Calculated properties

formula; symmetry; system; functional; substitutional energy [eV]
Zr2SbP; P63/mmc; Hf substituting for Zr, 1 in 16; PBEsol; 0.3